Simulation summary

wurtzite BeS, holes | HSE06 with spin–orbit coupling | 300 K Seebeck coefficient when doped to 1e+18 carriers per cubic centimeter 508 μV K⁻¹ | 300 K Seebeck coefficient when doped to 1e+20 carriers per cubic centimeter 156 μV K⁻¹ | 300 K Seebeck coefficient when doped to 1e+21 carriers per cubic centimeter 52 μV K⁻¹